First-principles data

When Rb2PdSnBr6 (Fm-3m) is calculated with r²SCAN+rVV10, the ħω_p is 1.30 eV, the root mean square (RMS) electron velocity on the Fermi surface is 3.01 ×10⁵ m/s and the ρλ is 105 ×10⁻¹⁶ Ω m².
When orthorhombic CrScO<sub>2</sub>Cl<sub>2</sub> (Pmm2) is calculated with r²SCAN+U+rVV10, the average Bader volume per Sc atom is 8.7 Å^3, the average Bader volume per Cr atom is 8.6 Å^3, the average Bader volume per O atom is 13.0 Å^3 and the average Bader volume per Cl atom is 29.6 Å^3.
When orthorhombic manganese ditelluride (MnTe<sub>2</sub>) (Pnnm) is calculated with r²SCAN, the ħω_p is 1.33 eV, the root mean square (RMS) electron velocity on the Fermi surface is 3.58 ×10⁵ m/s, the ρλ is 112 ×10⁻¹⁶ Ω m², the smallest intraband plasma frequency is 0.90 eV, the ω<sub>p</sub>,max is 1.52 eV and the resistivity × MFP along the best axis is 90.2 ×10⁻¹⁶ Ω m².
We ran r²SCAN on MoNiPt (Imm2) and found that its reflectivity for light of wavelength 450 nm is 65 %, its reflectivity for light of wavelength 550 nm is 62 %, its reflectivity for light of wavelength 633 nm is 62 % and its reflectivity for light of wavelength 650 nm is 62 %.
When orthorhombic AlZn<sub>4</sub>Cu (Fmmm) is calculated with r²SCAN, the modulus of rigidity is 25.4 GPa, the modulus of elasticity is 69.7 GPa, the Poisson's ratio ν is 0.37, the theoretical density is 6.50 g/cc, the incompressibility K is 89.8 GPa and the universal anisotropy is 4.4.
We ran r²SCAN on tetragonal Pt<sub>4</sub>Pd<sub>2</sub>Y<sub>2</sub>Si (I4/mmm) and found that its atomic volume is 17.7 Å³/atom.
We ran r²SCAN on V3CrMn2 (P4/mmm) and found that its reflectivity for light of wavelength 450 nm is 53 %, its reflectivity for light of wavelength 550 nm is 49 %, its reflectivity for light of wavelength 633 nm is 48 % and its reflectivity for light of wavelength 650 nm is 48 %.
When D019 Fe3Ge (P63/mmc) is calculated with r²SCAN, the Re(ε) at 633 nm is 0.53 and the ε″(633 nm) is 22.